Crystal	Symmetry	Case	Functional	Remark	Result
Al(CH3CH(CH2)CH3)2(Me-amd) adsorbed on Al/Ru-terminated RuAl(110)	-	Me-amd: N,N'-dimethylacetamidinate	rev-vdW-DF2	-	change in zero-point energy upon adsorption -0.08 eV; net Bader charge of the adsorbate -0.21 e; ΔWF on adsorption, 1.77 nm² per adsorbate -1.08 eV; largest harmonic frequency of the adsorbed species 3071 1/cm
aminated monoclinic HfO2(001), with 3.8 bridging NH2 and 3.8 bridging OH per nm², after adding 3.8 HF per nm²	-	one impact of a neutral 50 eV Ar atom, incident along the normal, on a line that passes 0.12 Å from F 0.3 Å above the top and 1.94 Å from Hf 0.8 Å below the top, slab at 0 K	r2SCAN molecular dynamics	not checked against measurements; the total energy wasn't well conserved; one trajectory, not a mean	KE of reflected Ar 4.30 eV; fraction of incident energy retained by the reflected Ar 8.6 %
ordered Hf0.5Zr0.5O2	Pc	F substitutional on O, O site, CN = 1 Hf + 2 Zr, ⟨d⟩ = 2.11 Å, M = 1 μB (q = 0) and 0 μB (q = -1)	DD-r2SCAN	a lower electronic state was found; such values missed their lab check	Franck–Condon relaxation energy in charge state 0 after a vertical transition from charge state -1 1.38 eV; Huang–Rhys S of the final charge state 0 after a vertical transition at the geometry of charge state -1 49; accepting-mode phonon energy ħΩ for charge state 0, along the 0/-1 configuration coordinate 24 meV; Franck–Condon relaxation energy in charge state -1 after a vertical transition from charge state 0 0.87 eV; Huang–Rhys S of the final charge state -1 after a vertical transition at the geometry of charge state 0 26; accepting-mode phonon energy ħΩ for charge state -1, along the 0/-1 configuration coordinate 26 meV
aqueous cleavage of the Ge-O bond of Ge(GeH3)3-OGeH3 (a cluster model of germanium's native oxide) by acid hydrolysis with H3O⁺	-	3 additional explicit water molecules, 1 M etchant, associative mechanism	ωB97M-V/SMD//B3LYP-D4	this method missed its lab check; no saddle was found, so a constrained structure stands in for it	ΔE_elec of TS1 (Ge-O formation) vs. separated reactants -36.2 kJ/mol
second transition state for cleavage of the Zr–O bond in the ZrO2 cluster model Zr(OH)3-OZr(OH)3 by HF2⁻ in water	-	4 further explicit waters, etchant at 1 mol/L, a path on which the metal first binds the new group; at this point: Zr-F forms and Zr-O breaks	B3LYP-D4/C-PCM	-	Zr(central)–O(leaving) bond length 2.196 Å; unsigned wavenumber of the imaginary mode 87 1/cm; forming Zr–F bond distance 2.881 Å; angle between the incoming and leaving groups at the reaction center 61 deg
bare (010) surface of NiSi (space group Pnma, b < a and b < c)	-	C atom (bonded to 3 H and C; 2.9 Å above the adsorbate-free surface's top heavy atom; one of 2 alike) of intact adsorbed SiH2(NEt2)2, areal coverage of 0.44 per square nanometer	r2SCAN on r2SCAN+rVV10 geometries	the thin slab distorts; the surface is metastable, as it has a lower form	Bader atomic charge q(C) in the electronic ground state -0.06 e; final-state Bader charge of C, including the core-hole charge -1.13 e; screening electrons gained by the adsorbate with the core hole (Bader count, which overstates charge transfer) 0.36; peak-to-peak variation of the initial-state carbon 1s shift among like atoms 0.12 eV
hexagonal gallium(III) nitride	P63mc	recoiling N atom, wurtzite, PKA bonded to 4 Ga, 192-atom supercell at 0 K, recoil direction [0.19 0.81 -1 0.17], 14° from the direction to a bonded neighbor, impact parameter 0.5 Å with the Ga atom 1.9 Å ahead, single trajectory at a PKA energy of 20.6 eV	r2SCAN molecular dynamics	-	instantaneous KE of the primary recoil (t = 26.71 fs) 2.82 eV; instantaneous KE of the primary recoil (t = 39.01 fs) 1.87 eV; instantaneous KE of the primary recoil (t = 57.66 fs) 0.53 eV; instantaneous KE of the primary recoil (t = 88.88 fs) 0.42 eV; instantaneous KE of the primary recoil (t = 130.99 fs) 0.54 eV; instantaneous KE of the primary recoil (t = 197 fs) 0.07 eV
tetragonal ordered Ga0.5Al0.5Sb	P-4m2	Li at an interstitial site, alloy with ordered site occupancies	r2SCAN+rVV10 with HSE06 band edges	a lower state may be missing	most positive stable charge 1 e; lowest value of q among the stable charge states 0.00 e
silylation Pt(CH3)2(cod) + SiHCl3 = Pt(SiCl3)(CH3)(cod) + CH4, gas phase	-	cod: 1,5-cyclooctadiene	r2SCAN-D4//ωB97X-D3(BJ)	not checked against measurements	TS enthalpy at 298 K relative to separated reactants (singlet pathway, step 1 of 2) 57.3 kJ/mol
a Si dangling bond (backed by two O and one Si) with added O near the interface of SiO2 on Si(001) (model 2)	-	0.9 Å into the amorphous SiO2 from interface 1	HSE06	one site in one model; the passivant also bonds to other atoms	total spin magnetic moment (q = 0) 1 μ_B; d(O–Si), shortest bond of the O atom, q = 0 1.618 Å; partial charge of the oxygen atom from intrinsic atomic orbitals, charge state 0 -0.93 e; largest atomic Hirshfeld spin population, on Si, charge state 0 0.43 μ_B
siloxane-terminated α-quartz SiO2(0001), bare	-	etch step (*O)2SiF2 + HF(g) + HF(g) → (*O)SiF3 + *OH + HF(g) (HF breaking the Si-O back bond, with a second HF as the proton's relay; once the site has reacted with 2 HF), supercell cross-section 1.44 nm²	r2SCAN+rVV10	one edge is a state of the slab's back	lowest unoccupied eigenvalue of the reacted slab, referenced to the vacuum level, with no gas-phase products present -2.39 eV
a single Al adatom at an A step (with a square microfacet) of Zn(0001)	-	-	r2SCAN+rVV10	this method missed its lab check on barriers; the search for paths was incomplete; the adatom is metastable, as it's lower once it enters or rearranges the surface; a saddle lies slightly off the traced path	diffusion barrier for hops on the terrace above the step 0.028 eV; ledge diffusion barrier, hopping at the foot of the step 0.212 eV; downhill hopping barrier across the step, from the upper edge 0.137 eV; ES barrier for descent by hopping, E_saddle(step) − E_saddle(terrace) 0.109 eV; E_ex for descent of the step (from the upper edge) 0.052 eV; additional step-edge barrier for exchange descent, taken as descent saddle energy minus terrace saddle energy 0.024 eV
Si diffusion along the (11-21)[1-100] symmetric tilt grain boundary in hcp Ru	-	-	RPBE	the same calculation in r2SCAN missed its lab check	diffusion barrier of the Si_RuV_Ru pair along [1-100] 1.27 eV; diffusion barrier of the Si_RuV_Ru pair along [11-2-6] 1.33 eV
amorphous oxide of In and Ga in the atomic ratio 1:1	-	In atom (bonded to 6 O; 3.40 Å from the defect) at an O vacancy holding two H (charge +2; as one H on metal and a hydroxyl; the missing O was bonded to 3 Ga; nearest metals Ga at 1.9 Å, Ga at 2.0 Å, Ga at 2.4 Å, In at 3.3 Å and Ga at 3.3 Å)	r²SCAN	such values missed their lab check, which had only other elements; a learned potential made the glass	nuclear quadrupole interaction constant C_Q(¹¹⁵In) 193 MHz; asymmetry parameter of the nuclear quadrupole interaction 0.42
interstitial Si near the interface of HfO2/SiO2 on Si(001)	-	2.5 Å into the amorphous HfO2 from interface 2, the first interface of SiO2 with HfO2, bonded to 1 Hf + 3 O at charge +2, bonded to 1 Hf + 3 O at charge 0	HSE06	one site in one model	total spin magnetic moment (q = 0) 0.00 μ_B; d(Si–O), shortest bond of the Si atom, q = 0 1.703 Å; partial charge of the silicon atom from intrinsic atomic orbitals, charge state 0 0.94 e
otherwise clean germanium (001)-(2×1) surface	-	reaction BCl2* → BCl* + Cl* (decomposition of an adsorbed fragment; the group's Cl moves to a surface Ge atom that is three or more bonds from its site, and its B atom bonds to a surface Ge atom that is bonded to its site) at neighbouring atoms of two dimers in one row (Ge-BCl2 and Ge-Cl), periodic surface cell, 2.56 nm²	r2SCAN+rVV10	other bonds change too	ZPE contribution to the reaction energy ΔE 0.00 eV